Computed values

orthorhombic Ag1 Au6 Cd1 [Cmmm]
functional: vdW-DF-cx
density of states within about 0.2 eV of the Fermi level: 0.271 states/eV per atom

monoclinic ordered Hf0.5Zr0.5S1.5Te0.5 [Cm]
functional: vdW-DF-C09
density of states within about 0.2 eV of the Fermi level: 0.099 states/eV per atom

V3PtN [Pm-3m]
functional: GGA-PBEsol
density of states within about 0.2 eV of the Fermi level: 0.891 states/eV per atom
shear modulus (Hill average): 138.4 GPa
Young's modulus (Hill average): 355.2 GPa
elastic constant C11: 484.3 GPa
elastic constant C12: 167.2 GPa
elastic constant C44: 126.4 GPa

tetragonal Sb1 Sr1 Ti1 [I4/mmm], +1% biaxial strain in the (110) plane
functional: OFR2
density of states within about 0.2 eV of the Fermi level: 0.999 states/eV per atom
energy relative to the unstrained cell: 1.402 meV/atom
mean in-plane stress, positive in tension: 1.012 GPa

cubic Be5 Zn1 [F-43m]
functional: r2SCAN meta-GGA
density of states within about 0.2 eV of the Fermi level: 0.107 states/eV per atom
Drude plasma energy (mean over directions): 5.119 eV
resistivity times mean free path, ρλ (mean over directions): 17.96 10⁻¹⁶ Ω m²

rhombohedral Ag1 Al2 Cu1 [R3m]
functional: HISS
density of states within about 0.2 eV of the Fermi level: 0.297 states/eV per atom

trigonal Co1 Cu1 P4 W2 [P-3m1]
functional: LDA (VWN)
density of states within about 0.2 eV of the Fermi level: 0.445 states/eV per atom

ZrWN2 [P-6m2]
functional: optB88-vdW
density of states within about 0.2 eV of the Fermi level: 0.400 states/eV per atom
mean Fermi velocity: 5.773 10⁵ m/s

trigonal C4 Cr2 Mo1 Si1 [P3m1]
functional: r2SCAN+SOC
density of states within about 0.2 eV of the Fermi level: 0.357 states/eV per atom
largest spin moment on one atom: 2.214 μB
largest orbital moment on one atom, in size: 0.021 μB

tetragonal La1 N1 Pt1 [P42/mmc]
functional: optB88-vdW
density of states within about 0.2 eV of the Fermi level: 0.493 states/eV per atom

hexagonal Al7 Sb1 [P-6m2]
functional: DFT-LDA
density of states within about 0.2 eV of the Fermi level: 0.491 states/eV per atom

hexagonal Ir1 Ru1 [P-6m2]
functional: DFT-LDA
density of states within about 0.2 eV of the Fermi level: 0.853 states/eV per atom
mean Fermi velocity: 5.677 10⁵ m/s